amorphous indium gallium oxide with an atomic In:Ga ratio of 2:1, O atom (bonded to 2 In and 1 Ga at 1.85 to 2.14 Å), defect-free quenched configuration #5 / r2SCAN with semicore states (remark: such values missed their lab check; a learned potential made the glass) / C_Q(¹⁷O): 5.45 MHz
free-standing ZrO2 slab (parent phase: polar orthorhombic Pca21, orientation: (101), cation layers: 5), polar along c, both faces bare / r2SCAN+rVV10 (remark: not checked against measurements; includes the effect of the field from its faces' net charge; it may have no barrier to the lower form; only metastable) / slab energy in excess of the bulk crystal divided by the total area of both surfaces: 2.017 J/m^2 / energy with respect to the bulk monoclinic (P21/c) phase: 968.6 meV per cation / relative energy (vs. this slab's lowest-energy structure found): 26 meV per cation